First-principles data

AlTlMg10 [C2, no. 5] by PET-MAD-S 1.6 (machine-learned potential) → lowest optical phonon at the zone centre (negative if imaginary) 59.26 cm⁻¹
Sn7Si9 [R3m, no. 160] by SevenNet-l3i5 (machine-learned potential) → lowest optical phonon at the zone centre (negative if imaginary) 24.13 cm⁻¹
CoTiLa2O6 [Fm-3m, no. 225], at 4 GPa by TPSS → calculated band gap 0.0 eV
MoSSe [P-6m2], -1.5% uniaxial strain along [11-20] by PBE+D3(BJ) → hole mass (harmonic mean over directions) 0.824 m_e, energy relative to the unstrained cell 2.814 meV/atom, uniaxial stress, positive in tension -3.139 GPa
Pd4Ba2PAs3 [P4mm, no. 99] by PBE → volume 22 Å³/atom
MoW2S6 [P3m1, no. 156], +3% biaxial strain in the (0001) plane by GFN1-xTB (tight binding) (remark: doubtful: it relaxed to a cell whose proportions differ from the given one's by over 8%; without LO-TO splitting) → top optical phonon 427 cm-1
In2AlY3N6 [P31m, no. 157] by TPSS → mean electron mass 0.16 m_e
indium arsenide (InAs) [Fm-3m, no. 225], on the lattice of InSb by RPBE → density of states within about 0.2 eV of the Fermi level 0.834 states/eV per atom, mean Fermi velocity 6.716 10⁵ m/s